Calculated properties

Task: estimate the SOGGA11 result for substitutional hafnium on the strontium site in rock-salt strontium oxide (1/16 substitution) (remark: doubtful: the moment doesn't fit the electron count, so bands are partly filled on this k-mesh).
Answer: total spin magnetic moment of the cell 0.518 μ_B and maximum atom-resolved spin moment 0.018 μ_B

Task: estimate the GGA-PBEsol result for substitutional gold on the hafnium site in zircon-type hafnium silicate (1/8 substitution).
Answer: total spin magnetic moment of the cell 1 μ_B and maximum atom-resolved spin moment 0.308 μ_B

Task: estimate the GGA-PBEsol result for substitutional fluorine on the oxygen site (site 1 of 3) in CsNbP₂O₈ (space group C2/m) (1/24 substitution).
Answer: total spin magnetic moment of the cell 1 μ_B and maximum atom-resolved spin moment 0.182 μ_B

Task: estimate the GGA-PBEsol result for substitutional silver on the palladium site in RaPdO₃ (space group P6₃mc) (1/6 substitution) (remark: doubtful: the cell isn't fully relaxed).
Answer: total spin magnetic moment of the cell 1 μ_B and maximum atom-resolved spin moment 0.312 μ_B

Task: estimate the r²SCAN result for substitutional vanadium on the zinc site in ilmenite-type zinc metatitanate (space group R3̄) (12.5% V-doped).
Answer: total spin magnetic moment of the cell 3 μ_B and maximum atom-resolved spin moment 2.107 μ_B

Task: estimate the optB86b-vdW result for substitutional tin on the selenium site in wurtzite zinc selenide (1/18 substitution) (remark: doubtful).
Answer: total spin magnetic moment of the cell 0.208 μ_B and maximum atom-resolved spin moment 0.052 μ_B

Task: estimate the r²SCAN result for substitutional arsenic on the sulfur site (site 4 of 4) in Y₂MnS₄ (space group Cmc2₁) (1/16 substitution) (remark: not the ground state).
Answer: total spin magnetic moment of the cell 19 μ_B and maximum atom-resolved spin moment 4.472 μ_B

Q: What does r²SCAN give for substitutional gallium on the germanium site in clinopyroxene manganese metagermanate (1/8 substitution) (remark: not the ground state)?
A: The total spin magnetic moment of the cell is 39 μ_B and the maximum atom-resolved spin moment is 4.352 μ_B.